First-principles data

| Crystal | Space group | System | Theory | Mean atomic volume [A^3/atom] |
|---|---|---|---|---|
| ordered InP0.875As0.125 | Fmm2 | +2% biaxial strain in the (001) plane | PBEsol | 26.2 |